Calculated properties

compound & symmetry & functional & result & observed \\
\hline
GaAs & P42/mnm & HSE06 & unit cell dimension a 6.942 angstrom; c 4.021 angstrom; density 4.957 g/cm³; average nearest-neighbour interatomic distance 2.446 angstrom; shortest Ga nearest-neighbour distance 2.446 angstrom; longest Ga–neighbour distance in the first coordination sphere 2.487 angstrom & GaAs (cubic, F-43m): density 5.31 g/cm³ (298 K) \\
tetragonal MoWSc2 & P4mm, No. 99 & r²SCAN & unit cell dimension a 3.224 angstrom; c 7.557 angstrom; density 7.814 g/cm³; average nearest-neighbour interatomic distance 2.778 angstrom & - \\
cubic InPd3 & Pm-3m, No. 221 & r²SCAN & unit cell dimension a 3.999 angstrom; density 11.27 g/cm³; average nearest-neighbour interatomic distance 2.828 angstrom & - \\
HfSiO4 & I41/amd & r²SCAN & unit cell dimension a 6.582 angstrom; c 5.972 angstrom; density 6.947 g/cm³; average nearest-neighbour interatomic distance 1.705 angstrom; shortest Si nearest-neighbour distance 1.623 angstrom; longest Si–neighbour distance in the first coordination sphere 1.623 angstrom & a = 6.581 Å (zircon type (hafnon), synthetic), density 6.97 g/cm³ (hafnon (zircon type)) \\